DFT results

Ca4N4Ti [No. 2] by an independent-particle absorption spectrum (r²SCAN, shifted to HSE06's gap) -> refractive-index anisotropy at 589 nm 0.080, refractive index at a wavelength of 589 nm 2.52, computed offset of the absorption edge above Eg 0.46 eV
Cs3P11 [No. 155] by an independent-particle absorption spectrum (r²SCAN, shifted to HSE06's gap) -> refractive-index anisotropy at 589 nm 0.204, refractive index at a wavelength of 589 nm 2.46, computed offset of the absorption edge above Eg 0.03 eV
Na2O2Sn [No. 19] by an independent-particle absorption spectrum (r²SCAN+rVV10, shifted to HSE06's gap) -> refractive-index anisotropy at 589 nm 0.197, refractive index at a wavelength of 589 nm 2.15, computed offset of the absorption edge above Eg 0.05 eV
F12Hg3Rb2Sn2 [No. 12] by an independent-particle absorption spectrum (r²SCAN+rVV10, shifted to HSE06's gap) -> refractive-index anisotropy at 589 nm 0.647, refractive index at a wavelength of 589 nm 1.93, computed offset of the absorption edge above Eg 0.07 eV
LaP6Si2 [No. 36] by an independent-particle absorption spectrum (r²SCAN+rVV10, shifted to HSE06's gap) -> refractive-index anisotropy at 589 nm 0.219, refractive index at a wavelength of 589 nm 3.88, computed offset of the absorption edge above Eg 0.08 eV
Ba8S16SiTi3 [No. 6] by an independent-particle absorption spectrum (r²SCAN, shifted to HSE06's gap) -> refractive-index anisotropy at 589 nm 0.071, refractive index at a wavelength of 589 nm 2.44, computed offset of the absorption edge above Eg 0.12 eV
Br2FRb [No. 123] by an independent-particle absorption spectrum (r²SCAN, shifted to HSE06's gap) -> refractive-index anisotropy at 589 nm 0.966, refractive index at a wavelength of 589 nm 1.92, computed offset of the absorption edge above Eg 1.17 eV
NbO5P [No. 85] by an independent-particle absorption spectrum (r²SCAN+rVV10, shifted to HSE06's gap) -> refractive-index anisotropy at 589 nm 0.108, refractive index at a wavelength of 589 nm 1.99, computed offset of the absorption edge above Eg 0.19 eV
Ca3AsCl3 [I4132] by an independent-particle absorption spectrum (r²SCAN, shifted to HSE06's gap) -> refractive-index anisotropy at 589 nm 0.000
Br5Ca2SbSr2 [No. 71] by an independent-particle absorption spectrum (r²SCAN+rVV10, shifted to HSE06's gap) -> refractive-index anisotropy at 589 nm 0.439, refractive index at a wavelength of 589 nm 2.33, computed offset of the absorption edge above Eg 0.02 eV
InN5P2Si [No. 19] by an independent-particle absorption spectrum (r²SCAN, shifted to HSE06's gap) -> refractive-index anisotropy at 589 nm 0.099, refractive index at a wavelength of 589 nm 2.41, computed offset of the absorption edge above Eg 0.26 eV
ilmenite AgO3Sb [No. 148] by an independent-particle absorption spectrum (r²SCAN+rVV10, shifted to HSE06's gap) -> refractive-index anisotropy at 589 nm 0.034, refractive index at a wavelength of 589 nm 2.10, computed offset of the absorption edge above Eg 0.59 eV
Ca3MgN4Ti [No. 52] by an independent-particle absorption spectrum (r²SCAN, shifted to HSE06's gap) -> refractive-index anisotropy at 589 nm 0.095, refractive index at a wavelength of 589 nm 2.40, computed offset of the absorption edge above Eg 0.23 eV
Ge3Mo3O16Zn4 [No. 26] by an independent-particle absorption spectrum (r²SCAN, shifted to HSE06's gap) -> refractive-index anisotropy at 589 nm 0.400, refractive index at a wavelength of 589 nm 2.38, computed offset of the absorption edge above Eg 0.02 eV
CuKS3Zr [No. 63] by an independent-particle absorption spectrum (r²SCAN+rVV10, shifted to HSE06's gap) -> refractive-index anisotropy at 589 nm 0.591, refractive index at a wavelength of 589 nm 3.00, computed offset of the absorption edge above Eg 0.07 eV
FO2RbTe [No. 11] by an independent-particle absorption spectrum (r²SCAN, shifted to HSE06's gap) -> refractive-index anisotropy at 589 nm 0.169, refractive index at a wavelength of 589 nm 1.73, computed offset of the absorption edge above Eg 0.02 eV